Compound & Space group & Method & Result \\
\hline
Sr₂NiCuAl₄ & Amm2, no. 38 & r2SCAN & hyperbolic bandwidth 0.00 eV; average imaginary part of the interband relative permittivity (800–2500 nm) 28 \\
Co₃CrSe₄ & P4̄3m, no. 215 & r2SCAN & m*_DOS (electrons) 6.8 m_e; conduction band effective density of states N_c at 300 K 4.4e+20 cm^-3; energy of the next same-spin conduction band above the lowest conduction band 0.02 eV; hole effective mass m_h* 3.3 m_e; density of states effective mass of holes 5.4 m_e; effective valence band density of states (300 K) 3.2e+20 cm^-3 \\
C₁₈H₃₈Cl₄CrO₄Zn₂ & P1̄, no. 2 & HSE06 & calculated minimum direct band gap 3.64 eV \\
Y2RhCu & P4/mmm & r2SCAN & unscreened plasma energy of the conduction electrons 5.70 eV; lowest plasmon excitation energy 11.68 eV; −ε_1/ε_2 at 633 nm 0.49; solar absorptance of an opaque sample 40 %; visible transmittance T_vis at a film thickness of 10 nm 43 %; hyperbolic bandwidth 0.00 eV \\